First-principles data

Compound, Case, Functional, Remark, Result
α-cristobalite SiO2(101) with 4.9 single silanols per nm², "reaction O-InMe2* + O3 → O-InMe(OOOMe)* (oxidant's insertion; following O-H* + InMe3 → O-InMe2* + CH4; the grafted In is bonded to one O and one OH of the surface), 1.63 nm² cell", transition-state theory on RPBE//r²SCAN+rVV10, not checked against measurements; one determinant describes ozone poorly, log10 of the reaction rate per free site in s⁻¹ from the gas at 1 Torr and 400 °C 2.7
dimer-reconstructed Si(100)-(2×1) surface with each dimer atom capped by one H, "etch step Br2(g) → Br (on its neighbour Si) + Br (on the site's own Si), with the surface's Si-Si parted (the first reaction of Br2 near the Si-Si back bond of (*Si)2(*SiH)SiH), 1.18 nm² slab cell", transition-state theory on r²SCAN+rVV10, this method missed its lab check on barriers; another bond may react more easily, "log10 of the reaction rate per free site (s⁻¹) from the gas at 1 Torr and 25 °C 0.7; log10 of the reaction rate per free site (s⁻¹) from the gas at 1 Torr and 250 °C 1.4; log10 of the reaction rate per free site (s⁻¹) from the gas at 1 Torr and 600 °C 1.9; common logarithm of the elementary-step rate constant in s⁻¹ at 25 °C, referenced to the adsorbed state 5.3; common logarithm of the elementary-step rate constant in s⁻¹ at 250 °C, referenced to the adsorbed state 8.4; common logarithm of the elementary-step rate constant in s⁻¹ at 600 °C, referenced to the adsorbed state 10.0"